Simulation summary

HSE06 gives a (100) thin film of ordered Hf0.5Ti0.5O2 (thickness: approx. 8 Å) an electron affinity (EA) of 3.26 eV.